DFT results

PbCuAsF (P4/nmm) was studied in HSE06, where its cell volume per atom equals 18.1 Å^3/atom.
Within r²SCAN+D3(BJ), Ge₃Si₃Ta₂W (C2, #5) is found to have a cell volume per atom of 14.6 Å^3/atom.